Crystal	System	Method	Remark	Dissociation energy at 0 K [eV]
gas-phase dissociation InEt(hmds)⁺ → InEt⁺ + hmds	hmds: bis(trimethylsilyl)amido	ωB97M-V//ωB97X-D3(BJ)	not checked against measurements	3.47
gas-phase dissociation Se(NH2)(OiPr)⁺ → Se(NH2)⁺ + OiPr	-	ωB97M-V//ωB97X-D3(BJ)	not checked against measurements; spin-contaminated; the ion is at best metastable	2.85
unimolecular decomposition of the free HOCl cation to H + ClO⁺	-	ωB97M-V//ωB97X-D3(BJ)	not checked against measurements	3.84
gas-phase dissociation SnMe2(SiH3)⁻ → SnMe2⁻ + SiH3	-	ωB97M-V//ωB97X-D3(BJ)	not checked against measurements	2.84
gas-phase dissociation SbH2Ph⁺ → SbH2 + Ph⁺	-	ωB97M-V//ωB97X-D3(BJ)	not checked against measurements	2.53
the gas-phase dissociation Zn(GeH3)Cl⁻ → ZnCl + GeH3⁻	-	ωB97M-V//ωB97X-D3(BJ)	not checked against measurements	2.02
gas-phase dissociation AlMe2(StBu)⁻ → AlMe(StBu)⁻ + CH3	-	ωB97M-V//ωB97X-D3(BJ)	not checked against measurements	2.15
Zr(NH2)2⁻ + Cl dissociation channel of isolated ZrCl(NH2)2⁻	-	ωB97M-V//ωB97X-D3(BJ)	not checked against measurements	5.46
gas-phase dissociation Ta(NEt)Cl3⁺ → TaCl3⁺ + NEt	-	ωB97M-V//ωB97X-D3(BJ)	not checked against measurements	4.44
gas-phase dissociation GeCl(NMe2)2⁻ → GeCl(NMe2)⁻ + NMe2	-	ωB97M-V//ωB97X-D3(BJ)	not checked against measurements	2.81
gas-phase dissociation SiF2(OtBu)⁻ → SiF(OtBu) + F⁻	-	ωB97M-V//ωB97X-D3(BJ)	not checked against measurements	3.10
gas-phase dissociation Ru(acac)(cod)⁺ → Ru(cod)⁺ + acac	acac: acetylacetonato, cod: 1,5-cyclooctadiene	ωB97M-V//ωB97X-D3(BJ)	not checked against measurements	3.86
gas-phase dissociation PH2(tBu)⁺ → PH2⁺ + tBu	-	ωB97M-V//ωB97X-D3(BJ)	not checked against measurements	3.87
gas-phase dissociation MeSH⁺ → CH2SH⁺ + H	parent molecule: methanethiol	ωB97M-V//ωB97X-D3(BJ)	not checked against measurements	2.18
gas-phase dissociation ZrCl3(OPh)⁻ → ZrCl2(OPh) + Cl⁻	-	ωB97M-V//ωB97X-D3(BJ)	not checked against measurements	2.74
unimolecular decomposition of the free SOCl cation to Cl + SO⁺	-	ωB97M-V//ωB97X-D3(BJ)	not checked against measurements	3.17
gas-phase dissociation AlH2(NHtBu)⁻ → AlH(NHtBu)⁻ + H	-	ωB97M-V//ωB97X-D3(BJ)	not checked against measurements; the ion is at best metastable	2.40
P(CF3)2⁻ + CF3 dissociation channel of gas-phase P(CF3)3⁻	-	ωB97M-V//ωB97X-D3(BJ)	not checked against measurements	0.85
Si(NiPr2)⁻ + H dissociation channel of isolated SiH(NiPr2)⁻	-	ωB97M-V//ωB97X-D3(BJ)	not checked against measurements; a ground state's spin is unsure; more diffuse functions might bind the anion more	3.22
gas-phase dissociation SnF4(PH3)⁺ (in loosely held pieces) → SnF4 + PH3⁺	-	ωB97M-V//ωB97X-D3(BJ)	not checked against measurements	0.41
the gas-phase dissociation BCl2(PH3)⁻ → BCl(PH3)⁻ (rearranged) + Cl	-	ωB97M-V//ωB97X-D3(BJ)	not checked against measurements	2.19
the gas-phase dissociation InH(NMe2)2⁺ → InH(NMe2)⁺ + NMe2	-	ωB97M-V//ωB97X-D3(BJ)	not checked against measurements	1.82
fragmentation pathway [SnFI2]⁺ → SnI2 + [F]⁺ (gas phase)	-	ωB97M-V//ωB97X-D3(BJ)	not checked against measurements	12.40
gas-phase dissociation ZnMe(OAc)⁻ → Zn(OAc) + CH3⁻	-	ωB97M-V//ωB97X-D3(BJ)	not checked against measurements; the ion is at best metastable	3.07